| compound | space group | system | method | conduction-band effective mass [m₀] |
|---|---|---|---|---|
| trigonal ordered K0.5Na0.5Cl | No. 164 | -0.75% (0001) biaxial strain | DFT-PBE | 0.43 |
| Zn4S3Te | Cm | -1% biaxial strain in the (001) plane | DFT (r2SCAN) | 0.19 |